Sc2SbS (Pnma), (111) surface
functional: r²SCAN
surface formation energy: 0.93 J/m²